outward migration of S at the Si-terminated (111) face of C54-phase TiSi2, lattice constants a < b < c, 1.5 S per nm², outward diffusion, most stable site up to 2.15 Å deep to most stable site on the surface by r2SCAN+rVV10 + harmonic transition-state theory on rescaled rev-vdW-DF2 geometries and vibrations (remark: not checked against measurements; the clean surface is partly reconstructed; a host atom moved far off its site; metastable, as a structure with a displaced host atom lies lower; the saddle leads to a state with a displaced host atom) => log₁₀ rate constant (s⁻¹) at 200 °C 8.8, log₁₀ rate constant (s⁻¹) at 300 °C 9.5, log₁₀ rate constant (s⁻¹) at 400 °C 10.0
B penetration into γ-TiAl through its Al-terminated (110) surface, indices of the four-atom cell, 1.5 B atoms/nm², from its most stable site up to 2.15 Å deep to that 2.15 to 5 Å deep by rev-vdW-DF2 + harmonic transition-state theory (remark: not checked against measurements; a whole plane shifted sideways, so it may depend on the slab's size) => log₁₀ rate constant (s⁻¹) at 200 °C -10.0, log₁₀ rate constant (s⁻¹) at 300 °C -6.0, log₁₀ rate constant (s⁻¹) at 400 °C -3.1
a-SiC:H with 42 at.% H (modeled as Si40C44H60), reaction Si-C + HCl → Si-Cl + H-C of one molecule with one Si-C bond, one 1.88 Å Si–C bond picked for a low transition state, attacked Si bonded to 3 C and 1 Si, leaving C bonded to 2 H and 2 Si at 111°, 111° and 112° to the bond by transition-state theory on r2SCAN+rVV10 (remark: not checked against measurements; the glass is a bond-switching model; may be several orders of magnitude too high; no tunnelling or back reaction) => decadic logarithm of the rate coefficient in s⁻¹ for a molecule in the site neighbouring the bond at 25 °C -4.4, log₁₀ k_eff (effective rate per bond in s⁻¹, equilibrium with 1 bar gas, 25 °C) -6.2
O diffusion toward the surface at the Si-terminated (011) face of RhSi in the MnP-type structure, b shortest, c longest (b < a < c), O layer of 5.1 nm⁻², 4 per cell, least tightly bound atom from its most stable site at depth ≤ 2.15 Å to its most stable site on the surface, with the others still on the surface by rev-vdW-DF2 + harmonic transition-state theory (remark: not checked against measurements; the saddle leads to a state with a displaced host atom) => log₁₀ rate constant (s⁻¹) at 200 °C 5.1, log₁₀ rate constant (s⁻¹) at 300 °C 6.4, log₁₀ rate constant (s⁻¹) at 400 °C 7.4
amorphous GeS2, reaction Ge-S + HBr → Ge-Br + H-S of one molecule with one Ge-S bond, at one 2.21 Å bond picked for a low transition state, with the attacked Ge bonded to 4 S, and the leaving S to 2 Ge at an angle of 99° to the bond by transition-state theory on r2SCAN+rVV10 (remark: not checked against measurements; a learned potential made the glass; may be several orders of magnitude too high; the attacked bond doesn't fully break; no tunnelling or back reaction) => decadic logarithm of the rate coefficient in s⁻¹ for a molecule in the site neighbouring the bond at 25 °C 4.7, log₁₀ k_eff (effective rate per bond in s⁻¹, equilibrium with 1 bar gas, 25 °C) 4.5
amorphous SiO_x network with stoichiometry x = 1.75 (represented by Si40O70), reaction Si-Si + HBr → Si-Br + H-Si of one molecule with one Si-Si bond, Si–Si bond of 2.3 Å selected to give a low product energy, with 3 O and 1 Si around the attacked Si and 3 O plus 1 Si on the leaving Si, at angles of 110°, 110° and 111° to the bond by transition-state theory on r2SCAN+rVV10 (remark: not checked against measurements; the glass is a bond-switching model; other bonds change too; may be several orders of magnitude too high; no tunnelling or back reaction) => decadic logarithm of the rate coefficient in s⁻¹ for a molecule in the site neighbouring the bond at 25 °C -6.6, log₁₀ k_eff (effective rate per bond in s⁻¹, equilibrium with 1 bar gas, 25 °C) -34.1
near-surface outward diffusion of atomic O in the Si-terminated PtSi(011) slab, b < a < c setting, O coverage 1.3 nm⁻², lowest-energy site ≤ 2.37 Å deep → lowest-energy surface site by BEEF-vdW + harmonic transition-state theory on rescaled rev-vdW-DF2 geometries and vibrations (remark: not checked against measurements; metastable, as a structure with a displaced host atom lies lower; the saddle leads to a state with a displaced host atom) => log₁₀ rate constant (s⁻¹) at 200 °C 1.5, log₁₀ rate constant (s⁻¹) at 300 °C 3.5, log₁₀ rate constant (s⁻¹) at 400 °C 4.9
amorphous SrTiO3, reaction Sr-O + NH3 → Sr-NH2 + H-O of one molecule with one Sr-O bond, at one 2.54 Å bond picked for a low transition state, with the attacked Sr bonded to 6 O, and the leaving O to 1 Ti and 3 Sr at angles of 98°, 109° and 133° to the bond by transition-state theory on r2SCAN+rVV10 (remark: not checked against measurements; a learned potential made the glass; other bonds change too; the search is unsure in glasses with a metal; the attacked bond doesn't fully break; no tunnelling or back reaction) => decadic logarithm of the rate coefficient in s⁻¹ for a molecule in the site neighbouring the bond at 400 °C 9.8, log₁₀ k_eff (effective rate per bond in s⁻¹, equilibrium with 1 bar gas, 400 °C) 3.3, decadic logarithm of the rate coefficient in s⁻¹ for a molecule in the site neighbouring the bond at 900 °C 11.2, log₁₀ k_eff (effective rate per bond in s⁻¹, equilibrium with 1 bar gas, 900 °C) 3.9